Formula, Symmetry, Method, Result
C13H12Cl2O5, P21, r²SCAN+rVV10, nearest-neighbour H–O distance 0.97 Å; nearest-neighbour C–H distance 1.08 Å; nearest-neighbour C–O distance 1.23 Å; shortest C–C distance 1.34 Å; nearest-neighbour C–Cl distance 1.78 Å
potassium lithium plutonium sulfide (KLiPu2S4), "Cmcm, No. 63", r²SCAN, nearest-neighbour Li–S distance 2.38 Å; nearest-neighbour Pu–S distance 2.78 Å; nearest-neighbour K–S distance 3.22 Å
francium aluminum chloride (FrAlCl4), "Pnma, No. 62", r²SCAN+rVV10, nearest-neighbour Al–Cl distance 2.14 Å; nearest-neighbour Fr–Cl distance 3.58 Å
La2Zn6Ga3 intermetallic, "P-62m, No. 189", r²SCAN, nearest-neighbour Zn–Ga distance 2.51 Å; shortest Zn–Zn distance 2.51 Å; nearest-neighbour La–Ga distance 3.22 Å